First-principles data

With harmonic transition-state theory on RPBE//rev-vdW-DF2, we obtain for the cleavage reaction N2H4(a) → 2 NH2(a) on the NH-covered Ir(111) facet (7.8 NH per square nanometre) (1.03 nm² of surface per periodic cell) (remark: the barrier may be too high, as the path starts above the reactants' lowest state; the layer rearranges into a higher form than its reference, and a lower one may exist; any barrier to entering the layer is left out) a log10 of the probability of reaction per impinging gas molecule at 300 °C, provided the layer does not block it of -13.6.

Calculations on an O atom (bonded to 3 In; 3.10 Å from the defect) at interstitial H (charge -1; as H on metal; nearest metals Zn at 1.6 Å, In at 1.8 Å, In at 3.2 Å, In at 3.4 Å and Ga at 3.5 Å) in amorphous phase of In-Ga-Zn-O with 2:1:1 cation stoichiometry with HSE06 on r2SCAN geometries (remark: such values missed their lab check; a learned potential made the glass; usually not the lowest form at this charge; includes a lasting rearrangement of the glass) yield a C_Q(¹⁷O) of 4.28 MHz.

With HSE06 on r2SCAN geometries, we obtain for an O atom (neighbours Ga at 1.79 Å (which has 4 O), Ga at 1.82 Å (3 O), Zn at 1.96 Å (4 O); 2.84 Å from the defect) at an O vacancy (charge +1; the missing O was bonded to 1 Ga and 2 Zn; nearest metals Ga at 1.9 Å, Zn at 2.3 Å, Zn at 2.3 Å, Zn at 3.1 Å and In at 3.7 Å) in amorphous InGaZnO4 with a low mass density of 5.24 g cm⁻³ (remark: not checked against measurements; a learned potential made the glass; this form is never the stable one in HSE06) a contact hyperfine parameter for O-17 of -66.5 MHz, a ¹⁷O hyperfine coupling Axx (smallest-magnitude principal value) of -56.2 MHz, a ¹⁷O hyperfine principal value (intermediate in magnitude) of -56.7 MHz and a principal value of A(¹⁷O) with the largest magnitude of -86.5 MHz.

Calculations on one Pd atom on suspended graphene with a H-saturated double vacancy, each of its 4 edge atoms bearing one H with HSE06+rVV10 on r2SCAN+rVV10 geometries (remark: the same calculation in r2SCAN+rVV10 missed its lab check) yield a binding energy at the global-minimum site with respect to the free atom, positive if bound of 1.46 eV, a transition-state energy relative to the isolated atom, for passage through the sheet of 0.00 eV, an energy of the lowest-energy site referenced to the adatom on the pristine sheet of -0.27 eV and an energy of the penetration transition state referenced to the adatom on the pristine sheet of 1.19 eV.

Calculations on the Vac_Si–B_Ge pair in zinc blende SiGe (an ordered alloy, charge 0, spin 1/2, about Cs symmetry, nucleus: Si with 4 Ge at 2.40 to 2.41 Å, 6.06 Å from the atom with the most spin) with DD-PBE0 on HSE06 geometries yield a Voronoi atomic spin population ρ of 0.015 electrons.

With r2SCAN+rVV10//rev-vdW-DF2, we obtain for *CHC + *O → *C2 + *OH on Mo(321) (remark: the same calculation in rev-vdW-DF2 missed its lab check) an E_act vs. separately adsorbed reactants of 1.61 eV.

Calculations on Si-Ge bond breaking by F⁻(aq) in SiGe modeled as a SiH(GeH3)F-GeH3 cluster (with 3 extra explicit water molecules and 1 M etchant, via an associative route) with PBE0-D3(BJ)/SMD//B3LYP-D4 (remark: this method missed its lab check; no saddle was found, so a constrained structure stands in for it; in ωB97M-V/SMD it lies below a neighboring minimum, so is no barrier from that side) yield a first transition-state free energy referenced to the reactants at infinite separation (silicon–fluorine bond formation, 25 °C) of 32.2 kJ mol⁻¹.

With ωB97M-V//ωB97X-D3(BJ), we obtain for gaseous NiCp (name: (cyclopentadienyl)nickel) (remark: a ground state's spin is unsure) a Ni 4s character of the excess-electron orbital in the relaxed anion of 74 %, a proportion of the added electron's orbital lying outside the occupied shells of the free atoms at the optimized anion geometry of 23 % and a r_rms of the extra electron's orbital in the relaxed anion of 2.4 Å.

Calculations on the etch step (*O)SiCl3 + HF(g) → *OH + SiCl3F(g) (HF breaking the last Si-O back bond; once the site has reacted with 1 HCl) on α-quartz SiO2(0001) with a silanol number of 9.7 OH/nm² (all geminal) (computational cell spanning 1.44 nm² in the surface plane) with HSE06-D3(BJ)//r2SCAN+rVV10 with a ωB97M-V cluster correction (remark: r2SCAN+rVV10 missed its lab check on barriers; a higher saddle may lie on the way) yield an E(TS) − E(adsorbed reactants) of 1.44 eV, a ΔETS vs. isolated reactants of 1.03 eV and an Ea,rev (from adsorbed products) of 1.94 eV.

Calculations on polar orthorhombic (Pca21) Hf0.5Zr0.5O2 with Te on 12.5% of the cation sites (stress-free, one quasi-random Hf14Zr14Te4O64 cell, uniform polarization reversal with oxygen crossing the cation planes, through Pbcm) with DFT-LDA (remark: not checked against measurements) yield a switching barrier Eb of 166.2 meV per formula unit, an energy difference between the reversed and initial states at fixed dopant positions of 0.1 meV per formula unit and a spontaneous polarization Ps (half the switched charge along c) of 74.1 μC cm⁻².

With r2SCAN+rVV10, we obtain for Cu2/4H-SiC(0001):H (one H on each top-layer Si) (minimum-energy piled-up or vertical arrangement) a minimum Cu–Cu distance within the cluster of 2.22 Å, a d_min to surface H of 1.78 Å, a total Bader charge of the cluster of 0.01 e, a μ_spin(cluster), Hirshfeld of 0.0 μB and a cluster adhesion energy referenced to the unrelaxed gas-phase cluster in its supported shape (positive means bound) of 1.04 eV.

Calculations on the dissociation of adsorbed N2 to 2 adsorbed N atoms on the Si termination of tetragonal MoSi2(112) with harmonic transition-state theory on r2SCAN+rVV10//rev-vdW-DF2 (remark: the same calculation in rev-vdW-DF2 missed its lab check on barriers; the surface itself rearranges) yield a base-10 logarithm of the forward reaction rate constant in s⁻¹ at 200 °C of -1.6, a base-10 logarithm of the forward reaction rate constant in s⁻¹ at 300 °C of 0.2, a base-10 logarithm of the forward reaction rate constant in s⁻¹ at 400 °C of 1.5, a base-10 logarithm of the per-site reverse rate constant in s⁻¹ at 300 °C and unit coverages of -12.9 and a log10 γ at 300 °C, γ = reaction probability per gas-surface collision of -11.9.

Calculations on the gas-phase reaction TiEt(OMe)3 → TiEt(OMe)2 + OMe with a collision-limit estimate on ωB97M-V//PBE0-D3(BJ) (remark: not checked against measurements; unsure, as CCSD(T) disagrees) yield an upper limit of log10 k∞ (k∞ in s⁻¹) at 200 °C of -25.9, an upper limit of log10 k∞ (k∞ in s⁻¹) at 300 °C of -17.9 and an upper limit of log10 k∞ (k∞ in s⁻¹) at 400 °C of -12.3.

Calculations on bis(diethylamino)silane adsorbed on bare (110) face of tungsten (1.13 nm² slab cell, gas phase at 10 Pa) with transition-state theory on r2SCAN+rVV10 (remark: crowded by its periodic images) yield a log10(θ) at adsorption-desorption equilibrium for the intact molecule, 250 °C, reactions ignored of 0.0.

Calculations on wurtzite-structure AlN containing 8.33 at.% calcium and 8.33 at.% silicon relative to total cations (single-domain (0001) epitaxial film, -1% biaxial strain, alloy modeled by one Al40Ca4Si4N48 SQS) with r2SCAN+rVV10 (remark: not checked against measurements) yield a piezoelectric stress constant e33 of 1.32 C m⁻², a piezoelectric stress constant e31 of -0.58 C m⁻², a piezoelectric stress constant e15 of -0.45 C m⁻² and an e31,f of -1.00 C m⁻².

Calculations on H at an interstitial site in amorphous Ga-Zn oxide (Ga:Zn = 1:2 at. ratio) (site-averaged) with HSE06 (relaxed in HSE06) (remark: a learned potential made the glass; probably too shallow; leaves out levels buried in the valence band, so may be too shallow) yield an EKS − E_CBM for the occupied H level, q = -1 of -2.35 eV.

With ωB97M-V//ωB97X-D3(BJ), we obtain for the gas-phase reaction HN(CH3)2 + cyclo[CH2SiH2CH2SiH2] → CH3N(CH3)SiH2CH2SiH2CH3 (second reactant: a molecular model of a carbosilane ring of two Si; surface modeled: a low-k organosilicate) an Eckart tunneling correction factor for the highest transition state at 100 °C of 1.1, an Eckart tunneling correction factor for the highest transition state at 200 °C of 1, an Eckart tunneling correction factor for the highest transition state at 300 °C of 1 and an Eckart tunneling correction factor for the highest transition state at 400 °C of 1.

With r2SCAN+rVV10//rev-vdW-DF2, we obtain for CH2NH2* → CH2NH* + H* on Ni/Si-terminated NiSi(111) (remark: the same calculation in rev-vdW-DF2 missed its lab check) an Ea from the adsorbed reactant of 0.70 eV.

Calculations on an N atom (bonded to 3 C, and to Ru of the surface) of intact adsorbed NEt3 on adsorbate-free Ru (0001) facet (areal coverage of 0.99 per square nanometer) with r2SCAN ΔSCF on r2SCAN+rVV10 geometries (remark: its lab check passed, but had no case like this) yield an EB(N 1s) (EF = 0, calibrated to one experimental line) of 399.89 eV.

With PBEsol + transition-state theory with r2SCAN vibrations, we obtain for the Al adatom on Al/Cu-terminated D513 Cu2Al3(11-20) (ideal, unreconstructed surface) (remark: the same calculation in r2SCAN missed its lab check on pure metals' adatoms; this ideal face wouldn't be stable in equilibrium) a lg D_defect (D in cm²/s, 300 °C, along [001]) of -5.4.

With ωB97M-V/SMD//B3LYP-D4, we obtain for the aqueous cleavage of the Si-O bond of Si(OSiH3)(OH)2-OSiH3 (a cluster model of SiO2) by HF (1 further explicit water, etchant at 1 mol/L, associative path) (remark: this method missed its lab check) a free energy of activation ΔG_act (25 °C, max. rise from reactants or any prior minimum) of 77.7 kJ mol⁻¹, a log10 k (Eyring, per bond, k in s⁻¹, 25 °C, 1 M etchant) of -0.8 and a base-10 logarithm of the second-order rate constant per bond in L/(mol·s) from the Eyring equation at 25 °C and infinite dilution of -0.8.

Calculations on the aqueous equilibrium [Ga(H2O)6]³⁺ + P2O7⁴⁻ ⇌ [Ga(HP2O7)(OH)(H2O)3]⁻ + 2 H2O (ligand, in any protonation state: pyrophosphate) with ωB97M-V/SMD//B3LYP-D4 with 12 explicit outer waters (remark: this method missed its lab check; the method's mean absolute error on like measurements is 1.8 log units) yield a log₁₀ K_bind (25 °C) of 15.3 and a standard free energy of reaction (ΔG°_r, 25 °C) of -87.4 kJ mol⁻¹.

With PBEsol (partly with r2SCAN force constants) + T-matrix and Boltzmann transport, we obtain for the Pd_In defect in cubic In2O3 (indium site of S6 point symmetry, charge q = +1, scattering from mobile carriers omitted, [defect] = 1 × 10²⁶ m⁻³) (remark: the same calculation in r2SCAN missed its lab check on dopants that give free carriers; the defect's scattering is probably a little low) a lattice thermal conductivity κL at 300 K including only the force-constant perturbation of the defect of 12.1 W m-1 K-1.

With transition-state theory on rev-vdW-DF2//r2SCAN+rVV10, we obtain for C6H6 adsorbed on clean TiN (100) facet (1.16 nm² slab cell, gas phase at 10 Pa) (remark: not checked against measurements) a log10(θ) at adsorption-desorption equilibrium for the intact molecule, 250 °C, reactions ignored of -5.7.

Calculations on the gas-phase dissociation C6H5F → Ph + F (parent molecule: fluorobenzene) with ωB97M-V//ωB97X-D3(BJ) (remark: not checked against measurements) yield a bond dissociation energy (BDE) at 0 K of 5.52 eV.

Calculations on a Si dangling bond (backed by three Si, a model of the Pb1 centre) near the interface of SiO2 on Si(001) under 1.5% biaxial tension (1.1 angstroms inside the silicon from interface 1) with HSE (remark: one site in one model) yield a total spin magnetic moment (q = +1) of 0.00 μB, a d(Si–Si), shortest bond of the Si atom, q = +1 of 2.284 Å and a partial charge of the silicon atom from intrinsic atomic orbitals, charge state +1 of 0.14 e.

Calculations on Sb on Sn's site in free-standing monolayer SnSe (puckered) with HSE (remark: not checked against measurements) yield an E_form of the neutral defect relative to elemental solid Sb and α-Sn of 1.32 eV.

Calculations on gaseous AlMe2Br (name: bromodimethylaluminium) with ωB97M-V without VV10//ωB97X-D3(BJ) yield a dipole moment μ of 2.14 D.

With PW6B95-D3(BJ)//ωB97X-D3(BJ), we obtain for the reactant complex of the gas-phase oxidative addition RhCl(PF3) + NH3 → RhH(NH2)Cl(PF3) (triplet) (remark: not checked against measurements) an enthalpy at 298 K with respect to the infinitely separated reactants of -88.3 kJ mol⁻¹.

With transition-state theory on rev-vdW-DF2//r2SCAN+rVV10, we obtain for tetrakis(dimethylamido)hafnium adsorbed on a full inhibitor layer of aniline (bound by aniline → C6H6N* + ½ H2; 2.0 per nm²) on bare (0001) face of cobalt (1.47 nm² slab cell, gas phase at 10 Pa) (remark: not checked against measurements; the inhibitors move aside, over an unknown barrier; with estimated vibrations) a log10(θ) at adsorption-desorption equilibrium for the intact molecule, 250 °C, reactions ignored of -6.8.

Calculations on antipolar o-Hf0.5Zr0.5O2 (Pbca) with 6.25% Al cation substitution compensated by 1.56% vacancies on the O sublattice (no applied stress, one SQS realization with cell contents Hf15Zr15Al2O63) with r²SCAN (remark: not checked against measurements) yield a smallest of the three pseudocubic lattice parameters of 5.012 Å, a length of the middle pseudocubic axis of 5.073 Å and a largest pseudocubic lattice parameter of 5.220 Å.

With r²SCAN, we obtain for a Ga dangling bond (backed by three N) with added H near the interface of SiO2 on the polar faces of GaN (distance from interface 1 0.7 Å, within GaN, (0001) Ga-face in contact with SiO2) (remark: one site in one model; a lower structure may be missing; not checked against measurements) a passivation reaction energy relative to H2 molecules, with the Fermi level at GaN midgap (negative if exothermic) of 0.08 eV.